r²SCAN predicts that Cs$_2$AgLaF$_6$ (Fm-3m, No. 225) has a heat of formation of -3.15 eV per atom.